DFT results

With HSE06 on r2SCAN geometries, we obtain for a Zn atom (bonded to 4 O; 3.46 Å from the defect) at interstitial H (charge -1; as H on metal; nearest metals Ga at 1.8 Å, In at 1.9 Å, Ga at 2.6 Å, In at 2.8 Å and Zn at 3.5 Å) in amorphous InGaZnO4 (cooled at 3 K/ps) (remark: such values missed their lab check; a learned potential made the glass; usually not the lowest form at this charge; includes a lasting rearrangement of the glass) a ⁶⁷Zn quadrupole coupling constant (C_Q) of -18.1 MHz.